Calculations on Mo2N6WZr3 (P3m1) (20 GPa) with r2SCAN yield a change in volume of -5.924 %.
With PBE, we obtain for CuNiPdSn (Pmm2) (remark: doubtful: it includes the strain energy of another functional's geometry) an energy of formation of -0.18 eV per atom.
With HSE06@PBE, we obtain for Mg3O4Zn (Cmmm) (ε = +1.5% along [100], all other strain components zero) a theoretical band gap of 4.86 eV.
Calculations on GaIn5P5Sb (P3m1) with PET-MAD-S 1.6 (machine-learned potential) yield an elastic constant C44 of 24.24 GPa, a Poisson's ratio (Hill average) of 0.299, a Vickers hardness (empirical estimate) of 4.316 GPa, a longitudinal speed of sound in a polycrystal of 4.524 km/s, a transverse speed of sound in a polycrystal of 2.422 km/s and an elastic Debye temperature of 271.4 K.
With PBE, we obtain for GeNi4Si (Pmmn) ([010] axis strained uniaxially by -0.8%) a lattice constant a of 3.974 Å, a lattice constant b of 5.002 Å, a lattice constant c of 6.904 Å, a density of 8.117 g/cm³, a mean distance to the nearest neighbour of 2.354 Å and a shortest distance from Ni to its first shell of neighbours of 2.268 Å.
Calculations on CuGaSTe (R3m) ([0001] axis strained uniaxially by -1%) with PBEsol yield a volume of 22.1 Å³ per atom.
Calculations on GeSe4Sn (Cmmm) with MACE-MPA-0 (machine-learned potential) (remark: without LO-TO splitting) yield a top optical phonon of 161 cm⁻¹.
With PET-MAD-S 1.6 (machine-learned potential), we obtain for Ba3C2Sn2Zr3 (P-4m2) (remark: without LO-TO splitting) a top optical phonon of 608 cm⁻¹.
With PBE+D3(BJ), we obtain for InAl3N4 (Cm) (-0.5% uniaxial strain along [001]) a volume of 11.7 Å³ per atom.
Calculations on I3P (R-3) ([1-100] axis strained uniaxially by -0.5%) with LDA (remark: doubtful: this method may have relaxed the cell to another structure than the given one) yield an energy relative to the unstrained cell of 0.115 meV/atom and a uniaxial stress, positive in tension of -0.227 GPa.
With PBE, we obtain for MoWO6 (P4mm) (+3% uniaxial strain along [100]) a theoretical band gap of 0.16 eV.
Calculations on RbMnOF3 (Pbam) with r2SCAN yield a largest spin moment on one atom of 3.320 μB.
With PBEsol, we obtain for GeMoO5 (Pmn21) ([010] axis strained uniaxially by +1.5%) a density of states within about 0.4 eV of the Fermi level of 0.162 states/eV per atom and a uniaxial stress, positive in tension of 5.611 GPa.
Calculations on GeHfO4 (I-4m2) (in the unit cell of HfTiO4) with LDA yield a theoretical band gap of 2.44 eV.
With GW (G0W0 from PBE), we obtain for CaO3Sr2 (P-3m1) (ε_biax = -1.2% in the (0001) plane) a theoretical smallest direct gap of 5.419 eV.
Calculations on NbMoN2 (Cm) (+2% biaxial strain in the (001) plane) with revPBE yield a density of states within about 0.4 eV of the Fermi level of 0.391 states/eV per atom.
Calculations on LuO4Ta (Pc) with PBEsol yield a transverse speed of sound in a polycrystal of 2.691 km/s and an elastic Debye temperature of 390.9 K.
Calculations on Br6Cs2SrZn (I4/m) with PBE+D3 (remark: doubtful: it includes the strain energy of another functional's geometry) yield an energy of formation of -1.90 eV per atom.
Calculations on zinc-blende GaSb (F-43m) (-1.6% uniaxial strain along [001]) with PBE+D3 yield a volume of 29.5 Å³ per atom.
Calculations on AsGa6P5 (Pmm2) ((100) in-plane biaxial strain of +1.6%, no out-of-plane cell relaxation) with HSE06@PBE yield a theoretical band gap of 1.72 eV.
Calculations on ScTaFe2 (Fm-3m) with r2SCAN yield a volume of 14.2 Å³ per atom.
Calculations on edgarbaileyite (Hg6O7Si2) (ε_biax = +1% in the (010) plane) with PBEsol yield a longest distance from Hg to its first shell of neighbours of 2.177 Å and a strain normal to the (010) plane of -1.891 %.
With PBEsol, we obtain for GeSnTe4 (Cmmm) (remark: doubtful: it includes the strain energy of another functional's geometry) an energy of formation of 0.19 eV per atom.
Calculations on IrLaP (I41md) (ε_biax = -0.75% in the (110) plane) with SCAN yield a density of states within about 0.2 eV of the Fermi level of 0.640 states/eV per atom.
With PBEsol, we obtain for PtPdAuIn (Pmm2) (+1% biaxial strain in the (001) plane) a theoretical band gap of 0.00 eV.
With MACE-MPA-0 (machine-learned potential), we obtain for CoNi2Pd (R3m) a bulk modulus of 199 GPa.
Calculations on BiSb7 (R3m) with PBE yield a lowest optical phonon at the zone centre (negative if imaginary) of 37.78 cm⁻¹.
With PET-OMAD-S (machine-learned potential), we obtain for MoO12W3 (I4mm) (ε_biax = +0.5% in the (001) plane) an energy relative to the unstrained cell of 0.927 meV/atom and a mean in-plane stress, positive in tension of 2.131 GPa.
With PET-OMAD-S (machine-learned potential), we obtain for Cd2Se3Sn2Te (P4/mmm) a shear modulus (Hill average) of 24.27 GPa, a Young's modulus (Hill average) of 63.37 GPa, an elastic constant C11 of 117.3 GPa, an elastic constant C12 of 26.99 GPa, an elastic constant C13 of 23.52 GPa and an elastic constant C33 of 106.5 GPa.
With PBEsol, we obtain for AuCuSn2 (P-3m1) ([0001] axis strained uniaxially by +3.6%) (remark: doubtful) a longest distance from Cu to its first shell of neighbours of 2.713 Å and a mean transverse strain of -1.178 %.
With GW (G0W0 from PBE), we obtain for CaCdO4Zn2 (Amm2) (ε_biax = +3% in the (010) plane) a theoretical smallest direct gap of 1.510 eV.
Calculations on a two-dimensional (2D) nanosheet of InScSe2Te with LDA yield a theoretical band gap of 0.16 eV.